DFT results

formula & space group & method & formation enthalpy [eV/atom] \\
\hline
trigonal ordered Cd$_{0.5}$Hg$_{0.25}$Zn$_{0.25}$S & P3m1 & DFT-LDA & -0.6 \\